* Al-doped a-Ti0.62Si0.38/Si contact sample 2 (dopant on Si site 2, layer 1, coordination: 3 Ti + 4 Si): DFT (r2SCAN) change in volume relative to the undoped structure 2.98 Å^3, residual ΔE after dopant removal 0.00070 eV, residual volume change after dopant removal (absolute value) 0.19 Å^3
* In-doped a-Ti0.50Si0.50/Si contact sample 11 (dopant on Si site 1, layer 1, coordination: 3 Ti + 3 Si): DFT (r2SCAN) change in volume relative to the undoped structure 7.42 Å^3, residual ΔE after dopant removal 0.00091 eV, residual volume change after dopant removal (absolute value) 0.13 Å^3
* Sb for Si in plane 3 (site 1, with 3 Ge and 1 Si as neighbours) at a contact of amorphous Ti0.50(Si,Ge)0.50 on Si0.5Ge0.5, sample 7: DFT (r2SCAN) change in volume relative to the undoped structure 8.99 Å^3, residual ΔE after dopant removal 0.00049 eV, residual volume change after dopant removal (absolute value) 0.052 Å^3
* C-for-Ge substitution at plane 2, site 3 (1 Ge + 3 Si coordination) in a-Ti0.33(Si,Ge)0.67-on-Si0.5Ge0.5 contact sample 1: DFT (r2SCAN) change in volume relative to the undoped structure -17.4 Å^3, residual ΔE after dopant removal 0.00079 eV, residual volume change after dopant removal (absolute value) 0.17 Å^3
* sample 13 of the a-Ti0.50(Si,Ge)0.50/Si0.5Ge0.5 contact stack with B in place of Ge in the film (site 3, coordination shell of 5 Ti, 1 Ge and 1 Si): DFT (r2SCAN) change in volume relative to the undoped structure -19.8 Å^3, residual ΔE after dopant removal -1e-05 eV, residual volume change after dopant removal (absolute value) 0.063 Å^3
* As-for-Ge substitution at plane 5, site 3 (3 Ge + 1 Si coordination) in a-Ti0.50(Si,Ge)0.50-on-Si0.5Ge0.5 contact sample 9: DFT (r2SCAN) change in volume relative to the undoped structure 4.88 Å^3, residual ΔE after dopant removal 0.00037 eV, residual volume change after dopant removal (absolute value) 0.53 Å^3
* P for Si in plane 5 (site 4, with 4 Si as neighbours) at a contact of amorphous Ti0.50Si0.50 on Si, sample 14: DFT (r2SCAN) change in volume relative to the undoped structure 1.31 Å^3, residual ΔE after dopant removal 0.00012 eV, residual volume change after dopant removal (absolute value) 0.29 Å^3
* selenium replacing silicon at site 2 (surrounded by 1 Ge and 3 Si) in atomic layer 3 of sample 4 of an amorphous Ti0.33(Si,Ge)0.67 contact on Si0.5Ge0.5: DFT (r2SCAN) change in volume relative to the undoped structure 12.4 Å^3, residual ΔE after dopant removal 0.0012 eV, residual volume change after dopant removal (absolute value) 0.12 Å^3
* Ga for Si in plane 1 (site 1, with 3 Ti, 2 Ge and 1 Si as neighbours) at a contact of amorphous Ti0.62(Si,Ge)0.38 on Si0.5Ge0.5, sample 3: DFT (r2SCAN) change in volume relative to the undoped structure 2.86 Å^3, residual ΔE after dopant removal 9e-05 eV, residual volume change after dopant removal (absolute value) 0.12 Å^3
* Sb-doped a-Co0.50Si0.50/Si contact sample 1 (dopant on Si site 2, layer 1, coordination: 3 Co + 4 Si): DFT (r2SCAN) change in volume relative to the undoped structure 5.79 Å^3, residual ΔE after dopant removal 0.00034 eV, residual volume change after dopant removal (absolute value) 0.098 Å^3
* Se-doped a-Ti0.50Si0.50/Si contact sample 11 (dopant on Si site 3, layer 1, coordination: 6 Ti + 2 Si): DFT (r2SCAN) change in volume relative to the undoped structure 3.11 Å^3, residual ΔE after dopant removal 0.00014 eV, residual volume change after dopant removal (absolute value) 0.074 Å^3
* As-doped a-Ti0.50Si0.50/Si contact (sample 1, dopant on Si site 1 in the film, coordination 4 Ti + 1 Si): DFT (r2SCAN) change in volume relative to the undoped structure 0.702 Å^3, residual ΔE after dopant removal 0.00046 eV, residual volume change after dopant removal (absolute value) 0.027 Å^3